Simulation summary

Task: estimate the r2SCAN with a full core hole result for an O atom (of a hydroxyl; neighbours Zn at 2.00 Å (which has 4 O), In at 2.16 Å (5 O), In at 2.60 Å (6 O); H at 0.977 Å; 0.98 Å from the defect) at interstitial H (charge +1; as a hydroxyl; nearest metals Zn at 2.3 Å, In at 2.5 Å, Zn at 2.8 Å, In at 2.9 Å and Zn at 3.1 Å) in amorphous InGaZnO4 (cooled at 270 K/ps) (1 eV broadening, energy scale calibrated to ZnO's measured peak) (remark: such values missed their lab check; a learned potential made the glass).
Answer: rising-edge energy at 0.25 Mb in the O K-edge absorption spectrum 533.37 eV, spectral centroid Ec of the oxygen K-edge absorption in the range 528 to 548 eV 539.17 eV, energy of the 1st of 2 peaks in the oxygen K-edge X-ray absorption spectrum 535.8 eV and energy of the 2nd of 2 maxima in the oxygen K-edge X-ray absorption spectrum 539.3 eV

Task: estimate the ωB97X-D3(BJ) result for the product complex of the gas-phase reaction Hf(CH3O)3Cp + HOSiH2OSiH2OH → Hf(OSiH2OSiH2OH)(CH3O)2Cp + CH3OH (singlet; path: direct proton transfer from the second OH; second reactant: a molecular model of a pair of neighbouring silanols; surface modeled: silica).
Answer: entropy relative to the separated reactants at 298 K and 1 bar -250.6 J/(mol K) and Σq_Hirshfeld (atoms of reactant 1) 0.23 e